With DFT-r2SCAN, we obtain for the neutral niobium vacancy (V_Nb) (8-fold site) in Nb3Ru4Cu (space group I4/mmm) (supercell size: 32 atoms, reference: pure elements) a formation energy E_f of 3.34 eV.

With DFT-PBEsol, we obtain for the neutral zinc vacancy (V_Zn) (site 2 of 3) in MgZn3S2Te2 (space group Pm) (supercell size: 32 atoms, reference: pure elements) a formation energy E_f of 2.35 eV.

Calculations on the neutral yttrium vacancy (V_Y) (site 3 of 3) in Y5S6 (space group C2/m) (33-site supercell, μ_S at the S-rich limit) with r2SCAN+SOC (remark: doubtful: it includes the strain energy of another functional's geometry) yield a formation energy E_f of -3.11 eV.

Calculations on neutral hydrogen at an interstitial site (H_i) in Ge7Si4C (space group Cm) (supercell size: 36 atoms, reference: pure elements) with r2SCAN+SOC (remark: doubtful: it includes the strain energy of another functional's geometry) yield a formation energy E_f of -0.64 eV.

With vdW-DF2, we obtain for the neutral zinc vacancy (V_Zn) (5-fold site) in CaCu2Zn2 (space group I4/mmm) (supercell size: 30 atoms, reference: pure elements) (remark: doubtful: it includes the strain energy of another functional's geometry) a formation energy E_f of -0.10 eV.

Calculations on neutral antisite selenium on the sulfur sublattice (Se_S) (site 3 of 5) in Pb7S5SeTe (space group Cm) (supercell size: 42 atoms, reference: pure elements) with DFT-PBEsol yield a formation energy E_f of 0.07 eV.

Calculations on the neutral arsenic vacancy (V_As) (site 3 of 4) in In2GaAs2Sb (space group Pmm2) (supercell size: 24 atoms, reference: pure elements) with DFT-PBEsol yield a formation energy E_f of 2.15 eV.

Calculations on the neutral antimony vacancy (V_Sb) (site 1 of 3) in Cu11Sb3 (space group Pm) (28-site supercell, μ_Cu at the Cu-rich limit) with DFT-PBEsol yield a formation energy E_f of 1.68 eV.